DFT results

When an O atom (bonded to 1 In, 1 Ga and 2 Zn; 3.23 Å from the defect) at interstitial H (charge -1; as H on metal; nearest metals Zn at 1.8 Å, In at 2.0 Å, In at 2.4 Å, Ga at 2.7 Å and Ga at 2.7 Å) in a-InGaZnO4 obtained at a quenching rate of 3 K ps⁻¹ is calculated with r2SCAN (remark: not checked against measurements; a learned potential made the glass; usually not the lowest form at this charge; without the cell's charged background, about 0.2 eV higher per unit of positive charge; with the core hole its sign may differ), the initial-state O 1s binding-energy shift (relative to its element's mean in the defect-free film) is 0.33 eV and the initial-state O 1s binding-energy shift (relative to the same atom without the defect) is -0.05 eV.